[PBEsol] Ga2Al5Sb7 in No. 160: volume = 29.0 Å³/atom
[LDA] PdAgC2 in No. 194: volume = 12.0 Å³/atom